Computed values

a 5-atom Fe cluster on bare TiC(100) (lowest form found, unreacted with the surface) was studied in RPBE (remark: the same calculation in r2SCAN+rVV10 missed its lab check), where its energy gain per atom on clustering of isolated adatoms (positive if clustering is favorable) equals 0.81 eV, its energy to remove one atom from the cluster as an isolated adatom equals 0.92 eV, its energy per metal atom referenced to the bulk phase of the metal equals 0.87 eV, its per-atom atomization energy of the supported cluster, to free atoms and the bare surface equals 3.40 eV and its fragmentation energy into adsorbed clusters of 3 and 2 atoms equals 2.03 eV.
Within RPBE, Ta_3 cluster on the bare TiSi2(001) surface of the C54 phase (lowest-energy structure found, surface reactions included) (remark: the same calculation in r2SCAN+rVV10 missed its lab check; may include a change of the surface itself; it reacts with the surface, and a lower structure may well be missing; the thin slab distorts; the surface is metastable, as it has a lower form) is found to have an energy gain per atom on clustering of isolated adatoms (positive if clustering is favorable) of -0.64 eV, an energy per metal atom referenced to the bulk phase of the metal of 0.05 eV and a per-atom atomization energy of the supported cluster, to free atoms and the bare surface of 7.42 eV.
Re5 cluster on Pt(111) (most stable configuration found, no reaction with the surface) was studied in RPBE (remark: the same calculation in r2SCAN+rVV10 missed its lab check), where its energy gain per atom on clustering of isolated adatoms (positive if clustering is favorable) equals 1.10 eV, its energy to remove one atom from the cluster as an isolated adatom equals 1.73 eV, its energy per metal atom referenced to the bulk phase of the metal equals 1.42 eV, its per-atom atomization energy of the supported cluster, to free atoms and the bare surface equals 5.62 eV and its fragmentation energy into adsorbed clusters of 3 and 2 atoms equals 2.43 eV.
Within DFT-PBEsol, a cluster of 2 Ir atoms on adsorbate-free Ge(100) in the p(2×2) buckled-dimer reconstruction (lowest-energy structure found, surface reactions included) (remark: the same calculation in r2SCAN+rVV10 missed its lab check; may include a change of the surface itself; an atom lies within the surface; it reacts with the surface, and a lower structure may well be missing) is found to have an energy gain per atom on clustering of isolated adatoms (positive if clustering is favorable) of -0.03 eV.
Within rev-vdW-DF2, an adsorbed platinum cluster of 6 atoms on single-layer MoSe2 (most stable configuration found, no reaction with the surface) (remark: the same calculation in r2SCAN+rVV10 missed its lab check) is found to have an energy gain per atom on clustering of isolated adatoms (positive if clustering is favorable) of 1.04 eV, an energy per metal atom referenced to the bulk phase of the metal of 1.92 eV, a fragmentation energy into adsorbed clusters of 4 and 2 atoms of 2.54 eV and a fragmentation energy into adsorbed clusters of 3 and 3 atoms of 2.76 eV.
a 4-atom palladium cluster on oxygen-covered W(110) (1/2 monolayer, three-fold hollows, 2×1) (most stable configuration found, no reaction with the surface) was studied in DFT-PBEsol (remark: the same calculation in r2SCAN+rVV10 missed its lab check; a larger cell may hold a lower, longer shape; rests on an intact structure that is metastable against reacting with the surface), where its energy gain per atom on clustering of isolated adatoms (positive if clustering is favorable) equals -0.25 eV, its energy to remove one atom from the cluster as an isolated adatom equals -1.45 eV, its energy per metal atom referenced to the bulk phase of the metal equals 0.50 eV, its per-atom atomization energy of the supported cluster, to free atoms and the bare surface equals 3.95 eV and its fragmentation energy into adsorbed clusters of 2 and 2 atoms equals -1.33 eV.
a 3-atom Mn cluster on Ag(111) (lowest form found, unreacted with the surface) was studied in DFT-PBEsol (remark: the same calculation in r2SCAN+rVV10 missed its lab check; a cluster changed between flat and heaped in this method), where its energy gain per atom on clustering of isolated adatoms (positive if clustering is favorable) equals 0.38 eV, its energy to remove one atom from the cluster as an isolated adatom equals 0.90 eV and its per-atom atomization energy of the supported cluster, to free atoms and the bare surface equals 2.68 eV.
Within RPBE, Zn4 cluster on Cu(100) (most stable configuration found, no reaction with the surface) (remark: the same calculation in r2SCAN+rVV10 missed its lab check; a larger cell may hold a lower, longer shape) is found to have an energy gain per atom on clustering of isolated adatoms (positive if clustering is favorable) of 0.06 eV, an energy to remove one atom from the cluster as an isolated adatom of 0.06 eV, an energy per metal atom referenced to the bulk phase of the metal of -0.16 eV, a per-atom atomization energy of the supported cluster, to free atoms and the bare surface of 0.90 eV and a fragmentation energy into adsorbed clusters of 2 and 2 atoms of 0.07 eV.
W2 supported on Si(100)-2×1 saturated with OH and H (one of each per dimer, all OH on the same side of the row) (lowest-energy structure found, surface reactions included) was studied in r2SCAN+rVV10 (remark: this method missed its lab check; may include a change of the surface itself; an atom lies within the surface; the lowest form lies wholly beneath the top layer; it reacts with the surface, and a lower structure may well be missing), where its energy gain per atom on clustering of isolated adatoms (positive if clustering is favorable) equals 0.25 eV.
Within DFT-PBEsol, an adsorbed niobium cluster of 4 atoms on clean ZrN(100) (most stable configuration found, no reaction with the surface) (remark: the same calculation in r2SCAN+rVV10 missed its lab check) is found to have an energy gain per atom on clustering of isolated adatoms (positive if clustering is favorable) of 1.76 eV, an energy to remove one atom from the cluster as an isolated adatom of 3.32 eV, an energy per metal atom referenced to the bulk phase of the metal of 1.39 eV and a fragmentation energy into adsorbed clusters of 2 and 2 atoms of 2.44 eV.
Nb2 cluster on Al(111) (most stable configuration found, no reaction with the surface) was studied in DFT-PBEsol (remark: the same calculation in r2SCAN+rVV10 missed its lab check), where its energy gain per atom on clustering of isolated adatoms (positive if clustering is favorable) equals 1.21 eV, its energy to remove one atom from the cluster as an isolated adatom equals 2.42 eV and its energy per metal atom referenced to the bulk phase of the metal equals 1.98 eV.
Within r2SCAN+rVV10, a 4-atom Mn cluster on bare β-Si3N4(0001) (lowest form found, unreacted with the surface) (remark: this method missed its lab check; its magnetic state differs between methods; the surface is metastable, as it has a lower form; the flat form isn't level) is found to have an energy gain per atom on clustering of isolated adatoms (positive if clustering is favorable) of -0.54 eV, a per-atom atomization energy of the supported cluster, to free atoms and the bare surface of 3.95 eV and a fragmentation energy into adsorbed clusters of 2 and 2 atoms of 0.58 eV.
an adsorbed copper cluster of 3 atoms on clean IrO2(110) (most stable configuration found, no reaction with the surface) was studied in r2SCAN+rVV10 (remark: this method missed its lab check; may include a change of the surface itself; the thin slab distorts), where its energy gain per atom on clustering of isolated adatoms (positive if clustering is favorable) equals 0.38 eV and its energy to remove one atom from the cluster as an isolated adatom equals 0.25 eV.
Ti4 cluster on Rh(111) (most stable configuration found, no reaction with the surface) was studied in r2SCAN+rVV10 (remark: this method missed its lab check; the slab's magnetism may be an artefact), where its energy gain per atom on clustering of isolated adatoms (positive if clustering is favorable) equals -0.27 eV, its energy to remove one atom from the cluster as an isolated adatom equals -0.41 eV, its energy per metal atom referenced to the bulk phase of the metal equals -1.05 eV and its per-atom atomization energy of the supported cluster, to free atoms and the bare surface equals 5.93 eV.
Within HSE06+D3(BJ)//r2SCAN+rVV10, an adsorbed rhenium cluster of 2 atoms on clean AlN(10-10) (most stable configuration found, no reaction with the surface) (remark: the same calculation in r2SCAN+rVV10 missed its lab check) is found to have an energy gain per atom on clustering of isolated adatoms (positive if clustering is favorable) of 1.56 eV, an energy to remove one atom from the cluster as an isolated adatom of 3.11 eV and a per-atom atomization energy of the supported cluster, to free atoms and the bare surface of 4.15 eV.
Nb5 cluster on Ir(111) (most stable configuration found, no reaction with the surface) was studied in DFT-PBEsol (remark: the same calculation in r2SCAN+rVV10 missed its lab check), where its energy gain per atom on clustering of isolated adatoms (positive if clustering is favorable) equals -0.27 eV, its energy to remove one atom from the cluster as an isolated adatom equals -0.15 eV, its energy per metal atom referenced to the bulk phase of the metal equals 0.19 eV and its fragmentation energy into adsorbed clusters of 3 and 2 atoms equals 0.04 eV.
an adsorbed aluminum cluster of 3 atoms on single-layer MoTe2 (most stable configuration found, no reaction with the surface) was studied in r2SCAN+rVV10 (remark: this method missed its lab check), where its energy gain per atom on clustering of isolated adatoms (positive if clustering is favorable) equals 0.45 eV, its energy to remove one atom from the cluster as an isolated adatom equals 1.00 eV, its energy per metal atom referenced to the bulk phase of the metal equals 1.85 eV and its per-atom atomization energy of the supported cluster, to free atoms and the bare surface equals 1.89 eV.
a 6-atom Sb cluster on bare rutile TiO2(110) (lowest form found, unreacted with the surface) was studied in DFT-PBEsol (remark: the same calculation in r2SCAN+rVV10 missed its lab check; depends on the slab's thickness), where its energy gain per atom on clustering of isolated adatoms (positive if clustering is favorable) equals 1.11 eV, its energy to remove one atom from the cluster as an isolated adatom equals 0.95 eV, its per-atom atomization energy of the supported cluster, to free atoms and the bare surface equals 2.72 eV, its fragmentation energy into adsorbed clusters of 4 and 2 atoms equals 1.21 eV and its fragmentation energy into adsorbed clusters of 3 and 3 atoms equals 0.59 eV.
Within RPBE, a 2-atom Re cluster on Mo(110), with half a layer of O in threefold hollows (2×1) (lowest form found, including any reaction with the surface) (remark: the same calculation in r2SCAN+rVV10 missed its lab check; it reacts with the surface, and a lower structure may well be missing) is found to have an energy gain per atom on clustering of isolated adatoms (positive if clustering is favorable) of 1.10 eV, an energy per metal atom referenced to the bulk phase of the metal of 1.68 eV and a per-atom atomization energy of the supported cluster, to free atoms and the bare surface of 5.36 eV.
Within DFT-PBEsol, a supported 3-atom Ir cluster on hydroxylated m-HfO2(-111) bearing 2.3 terminal and 2.3 bridging OH groups per square nanometre (lowest-energy structure found, surface reactions included) (remark: the same calculation in r2SCAN+rVV10 missed its lab check; it reacts with the surface, and a lower structure may well be missing) is found to have an energy gain per atom on clustering of isolated adatoms (positive if clustering is favorable) of 0.87 eV.
Within r2SCAN+rVV10, Re_2 on α-cristobalite SiO2(101) with 4.9 F/nm² (most stable configuration found, no reaction with the surface) (remark: this method missed its lab check; may include a change of the surface itself; rests on an intact structure that is metastable against reacting with the surface) is found to have an energy gain per atom on clustering of isolated adatoms (positive if clustering is favorable) of 1.67 eV, an energy to remove one atom from the cluster as an isolated adatom of 3.34 eV, an energy per metal atom referenced to the bulk phase of the metal of 6.11 eV and a per-atom atomization energy of the supported cluster, to free atoms and the bare surface of 1.85 eV.
Within DFT-PBEsol, a 6-atom Sb cluster on TiN(111) terminated by a complete NH layer at the positions of the next N layer (most stable configuration found, no reaction with the surface) (remark: the same calculation in r2SCAN+rVV10 missed its lab check; the intact adatom is only metastable; an idealized termination) is found to have an energy gain per atom on clustering of isolated adatoms (positive if clustering is favorable) of 1.50 eV and an energy to remove one atom from the cluster as an isolated adatom of 1.87 eV.
Within rev-vdW-DF2, Nb5 cluster adsorbed on graphene (most stable configuration found, no reaction with the surface) (remark: the same calculation in r2SCAN+rVV10 missed its lab check) is found to have an energy gain per atom on clustering of isolated adatoms (positive if clustering is favorable) of 3.10 eV, an energy to remove one atom from the cluster as an isolated adatom of 4.38 eV, an energy per metal atom referenced to the bulk phase of the metal of 2.58 eV and a fragmentation energy into adsorbed clusters of 3 and 2 atoms of 4.68 eV.
an adsorbed tungsten cluster of 4 atoms on clean GaN(10-10) (most stable configuration found, no reaction with the surface) was studied in DFT-PBEsol (remark: the same calculation in r2SCAN+rVV10 missed its lab check; the intact adatom is only metastable; rests on an intact structure that is metastable against reacting with the surface; the flat form isn't level), where its energy gain per atom on clustering of isolated adatoms (positive if clustering is favorable) equals 1.32 eV and its energy to remove one atom from the cluster as an isolated adatom equals 2.11 eV.